Calculated properties

hydroxylated rutile SnO2(110) with 4.7 on-top OH and 4.7 bridging OH per square nanometre, reaction OH* + H2O2 → OOH* + H2O (surface group's replacement), cell cross-section 1.29 nm² parallel to the surface by r²SCAN+rVV10 (remark: sensitive to the slab's thickness) -> q_Bader of the reacting Sn atom at the TS 2.55 e, q_Bader of the reacting H atom at the TS 0.64 e